Simulation summary

formula; symmetry; system; method; computed min. direct gap [eV]
Zn3HgTe4; No. 156; -; HSE; 1.089
ZnGaScO4; No. 160; constrained to the InGaZnO4 lattice; r²SCAN; 2.809